Simulation summary

the Si–O cleavage reaction SiF$_3$–OHf(OH)$_3$ + F⁻ in water (hafnium silicate cluster model) (3 further explicit waters, etchant at 1 mol/L, associative path) was studied in ωB97M-V/SMD//B3LYP-D4 (remark: this method missed its lab check; includes the metal's uptake of water; the metal may hold too few waters; forms with a further bridge, which can be much lower, were left out), where its electronic energy of the third intermediate relative to the separated reactants (adduct) equals -162.6 kJ/mol, its electronic energy of the fourth transition state relative to the separated reactants (Si-O breaks) equals -119.7 kJ/mol and its electronic energy of the product complex relative to the separated reactants equals -133.8 kJ/mol.
the gas-phase dissociation BCl2(iPr-amd)⁺ → BCl(iPr-amd)⁺ + Cl (iPr-amd: N,N'-diisopropylacetamidinato) was studied in ωB97M-V//ωB97X-D3(BJ) (remark: not checked against measurements), where its dissociation energy at 0 K equals 1.62 eV.
Within r2SCAN meta-GGA, yttrium- and titanium-doped Pca2_1 HfO$_2$ with the two dopants on 12.5% and 6.25% of the cation sites respectively and 3.12% of the O sites vacant for charge compensation (stress-free, one quasi-random Hf26Y4Ti2O62 cell, uniform polarization reversal with the polar and spacer layers swapping roles) (remark: not checked against measurements; the polar phase is strongly distorted) is found to have a switching barrier of 55.3 meV per formula unit, an energy of the reversed state relative to the start, with the dopants left in place of 47.1 meV per formula unit and a spontaneous polarization (half the charge switched along c) of 37.8 μC/cm².
polar orthorhombic Hf$_{0.5}$Zr$_{0.5}$O$_2$ (space group 29) with a cation-site Ce fraction of 12.5% ((111) film at 0% biaxial strain, one quasi-random Hf14Zr14Ce4O64 cell, uniform polarization reversal through the tetragonal structure) was studied in r2SCAN+rVV10 (remark: not checked against measurements), where its switching barrier equals 42.1 meV per formula unit, its energy of the reversed state relative to the start, with the dopants left in place equals 3.4 meV per formula unit, its spontaneous polarization (half the charge switched along c) equals 48.4 μC/cm² and its spontaneous polarization (normal to the film) equals 28.2 μC/cm².
An O atom (bonded to 1 Ga and 3 Zn; 2.75 Å from the defect) at an O vacancy holding two H (charge 0; as two H on metals; the missing O was bonded to 2 Ga and 1 Zn; nearest metals Zn at 1.7 Å, Ga at 2.3 Å, Ga at 2.3 Å, Zn at 3.4 Å and Ga at 3.4 Å) in amorphous Ga-Zn oxide (Ga:Zn = 1:2) was studied in HSE06 on r2SCAN geometries (remark: such values missed their lab check; a learned potential made the glass), where its quadrupole coupling C_Q of ¹⁷O equals 3.26 MHz.
the elementary step *CH$_2$CHCH$_2$ → *CH$_2$CHCH + *H on the Ni/Si-terminated (010) facet of NiSi in the cell setting with b < a < c was studied in rev-vdW-DF2 (remark: not checked against measurements), where its reaction energy (each species adsorbed separately) equals 0.11 eV.
Within r2SCAN meta-GGA, He trapped at a vacancy in Ti in P63/mmc (He next to 3 Ti) (remark: not checked against measurements) is found to have a binding energy of interstitial He to the vacancy (positive if they attract, without zero-point energy) of 1.28 eV and a binding energy of interstitial He to the vacancy (positive if they attract, with zero-point energy) of 1.33 eV.
A Mg–O defect pair (MgC–OC) in C in Fd$\bar{3}$m (charge +2, spin 1, about C3v symmetry, nucleus: Mg with 1 O at 1.77 Å and 11 C at 1.87 to 2.57 Å, part of the defect, 1.87 Å from the atom with the most spin) was studied in r2SCAN on HSE06 geometries, where its quadrupole coupling eQVzz/h of ²⁵Mg equals -4.31 MHz and its net spin on the atom (in its Voronoi cell) equals 0.120 electrons.